Calculated properties

Q: What does r²SCAN+rVV10 give for a surface Hf atom (bonded to 5 O and 2 F, and to F of the adsorbate; 1.5 Å below the adsorbate-free surface's top heavy atom) beside intact adsorbed MoF6 on fluorinated m-HfO2(001) with 7.6 bridging F/nm² (surface coverage 0.95 nm⁻²) (remark: one of several forms of this termination; the surface is metastable, as it has a lower form; partly dissociated, with a bond stretched by over 18%; at best metastable, as a reacted form is lower)?
A: The shortest Hf–O bond length is 2.02 Å, the maximum bond distance r_max(Hf–O) is 2.26 Å, the shortest Hf–F bond length is 2.06 Å, the maximum bond distance r_max(Hf–F) is 2.13 Å and the surface–adsorbate Hf–F bond length is 2.43 Å.